Hg5Te4S(11-20) slab in R3m, No. 160, top layer Hg5Te4S, then Hg5Te4S
functional: r²SCAN+rVV10
tensile surface stress averaged over directions: 0.4 N/m

rock-salt TiC in Fm-3m, (110) surface, ending in half a plane of TiC over TiC
functional: r2SCAN meta-GGA
tensile surface stress averaged over directions: 1.0 N/m

Sr3Si2As4(001) slab in C2/c, No. 15, top layer Si, then As
functional: r²SCAN+rVV10
tensile surface stress averaged over directions: 0.6 N/m

Sr2Cu3(001) slab in Cmcm, No. 63, top layer Sr2Cu3, then Sr2Cu3
functional: r2SCAN meta-GGA
tensile surface stress averaged over directions: 0.6 N/m

SiO2(10-10) slab in P6322, No. 182, top layer half a layer of O, then Si2O
functional: r2SCAN meta-GGA
tensile surface stress averaged over directions: 0.6 N/m

Sr3Al2Bi4(100) slab in C2/c, No. 15, top layer Al, then Bi
functional: r²SCAN+rVV10
tensile surface stress averaged over directions: 0.5 N/m

ZrSb(110) slab in P213, No. 198, top layer Sb, then ZrSb
functional: r2SCAN meta-GGA
tensile surface stress averaged over directions: 1.9 N/m

K3SmAs2S8 in C2/c, (11-1) surface, ending in half a plane of K over half a plane of K, half a plane of K and 3 S
functional: r²SCAN+rVV10
remark: 4f levels left out
tensile surface stress averaged over directions: 0.2 N/m

Mg2Ni3P(01-12) slab in R-3m, No. 166, top layer half a layer of NiP, then Mg
functional: r2SCAN meta-GGA
tensile surface stress averaged over directions: 1.5 N/m

Co3Ge4(100) slab in C2/m, No. 12, top layer half a layer of Co, then Ge
functional: r2SCAN meta-GGA
tensile surface stress averaged over directions: 1.7 N/m

La2Au in Pnma, (100) surface, ending in half a plane of La over La
functional: r2SCAN meta-GGA
tensile surface stress averaged over directions: 1.3 N/m

NdNiAl4 in Cmcm, (010) surface, ending in half a plane of Al over Al
functional: r2SCAN meta-GGA
tensile surface stress averaged over directions: 0.0 N/m

TmAu2(001) slab in I4/mmm, No. 139, top layer Au, then Tm
functional: r2SCAN meta-GGA
tensile surface stress averaged over directions: 1.5 N/m

Sr6Si2O in P21/c, (001) surface, ending in half a plane of O over 2 Sr
functional: r2SCAN meta-GGA
tensile surface stress averaged over directions: -0.3 N/m

InSbS3(001) slab in Pnma, No. 62, top layer S, then Sb
functional: r²SCAN+rVV10
tensile surface stress averaged over directions: 0.3 N/m

full-Heusler Ni2TiSn(100) slab, top layer half a layer of Ni, then TiSn
functional: r2SCAN meta-GGA
tensile surface stress averaged over directions: 1.4 N/m

Pd5S2(20-1) slab in C2/c, No. 15, top layer S, then Pd
functional: r2SCAN meta-GGA
tensile surface stress averaged over directions: 2.3 N/m

ZnInPS in R3m, (11-20) surface, ending in ZnInPS over ZnInPS
functional: r2SCAN meta-GGA
tensile surface stress averaged over directions: 0.4 N/m

YGe3(131) slab in Cmcm, No. 63, top layer 2 Ge, then Ge
functional: r2SCAN meta-GGA
tensile surface stress averaged over directions: 0.4 N/m

Y2CdGe2(110) slab in P4/mbm, No. 127, top layer half a layer of Cd, then Y
functional: r2SCAN meta-GGA
tensile surface stress averaged over directions: 1.1 N/m

MgHg2(101) slab in I4/mmm, No. 139, top layer Hg, then Mg
functional: r2SCAN meta-GGA
tensile surface stress averaged over directions: 1.0 N/m

Sr2CoN2(110) slab in I4/mmm, No. 139, top layer Sr2CoN2, then Sr2CoN2
functional: r2SCAN meta-GGA
tensile surface stress averaged over directions: 1.1 N/m

SrMg4Ga in Cmcm, (112) surface, ending in Mg over Ga
functional: r2SCAN meta-GGA
tensile surface stress averaged over directions: 0.3 N/m

cubic BaZrO3(110) slab, top layer half a layer of O, then BaZrO
functional: r2SCAN meta-GGA
tensile surface stress averaged over directions: 0.1 N/m

ScNb2O6 in P21/c, (100) surface, ending in O over Nb
functional: r2SCAN meta-GGA
tensile surface stress averaged over directions: -1.1 N/m

SrNi2B2(111) slab in Cmcm, No. 63, top layer B, then Ni
functional: r2SCAN meta-GGA
tensile surface stress averaged over directions: 0.6 N/m

ZrIn2(101) slab in I41/amd, No. 141, top layer In, then In, In and Zr
functional: r2SCAN meta-GGA
tensile surface stress averaged over directions: 2.0 N/m

Zr4CuSi4 in C2/m, (112) surface, ending in Si over ZrSi
functional: r2SCAN meta-GGA
tensile surface stress averaged over directions: 2.0 N/m

Ba3SrO4 in Cmmm, (201) surface, ending in Ba3SrO4 over Ba3SrO4
functional: r2SCAN meta-GGA
tensile surface stress averaged over directions: 1.6 N/m

SrMgAu(100) slab in Pnma, No. 62, top layer Sr, then Mg
functional: r2SCAN meta-GGA
tensile surface stress averaged over directions: 1.1 N/m

SnGe3Te4 in Pmmm, (102) surface, ending in SnGe3Te4 over SnGe3Te4
functional: r²SCAN+rVV10
tensile surface stress averaged over directions: -0.4 N/m

Ge2TeSe(010) slab in Pmc21, No. 26, top layer GeTe, then GeSe
functional: r²SCAN+rVV10
tensile surface stress averaged over directions: 0.6 N/m